Simulation summary

S replacing Al at the Σ7 (321) symmetric tilt boundary about [-111] in CsCl-type NiAl, one solute atom per 0.92 nm²
functional: PBEsol
remark: not checked against measurements
segregation energy from a substitutional site in bulk NiAl (negative if bound) (most stable site): -1.02 eV